Calculated properties

## In$_{6}$P$_{4}$SbAs in C222, no. 21
DFT-LDA results
remark: doubtful: it includes the strain energy of another functional's geometry
mixing enthalpy with respect to I$\bar{4}$m2 In$_{3}$P$_{2}$As and I$\bar{4}$m2 In$_{3}$P$_{2}$Sb: 1.952 meV/atom